Simulation summary

PBE0-D3(BJ) run on gaseous Zn(Me-amd)2, Me-amd: N,N'-dimethylacetamidinato finished: permanent dipole moment = 0.01 D, HOMO level = -5.41 eV, theoretical E_LUMO − E_HOMO = 5.17 eV, E_ZPVE = 686.1 kJ mol⁻¹, S°(298 K) = 581 J/(mol K), strongest infrared absorption peak, harmonic wavenumber = 1603 cm⁻¹
harmonic transition-state theory on optB88-vdW//rev-vdW-DF2 run on the reaction CHNH2* → CNH2* + H* on Ru(10-11) (remark: the same calculation in rev-vdW-DF2 missed its lab check on barriers) finished: log10 of the rate constant of the forward reaction in s⁻¹ at 200 °C = 9.5, log10 of the rate constant of the forward reaction in s⁻¹ at 300 °C = 10.2, log10 of the rate constant of the forward reaction in s⁻¹ at 400 °C = 10.7, log10(k_rev/s⁻¹) at 300 °C, per site at unit coverages = 4.0
GGA-PBEsol run on Σ5 (310)[001] symmetric tilt grain boundary in rutile TiO2 (remark: not checked against measurements; may depend on the cell's size) finished: work of separation, W_sep = 0.74 J m⁻²
r²SCAN run on Σ73 (981)[-111] symmetric tilt grain boundary in bcc Mo finished: largest interstitial void radius, measured to the nearest nucleus = 2.01 Å